Simulation summary

orthorhombic Sb2Se3 (Pnma), interstitial Cu / HSE / shortest Cu–Se bond length, q = +3: 2.36 angstrom / shortest Cu–Se bond length, q = +1: 2.39 angstrom / shortest Cu–Se bond length, q = -1: 2.33 angstrom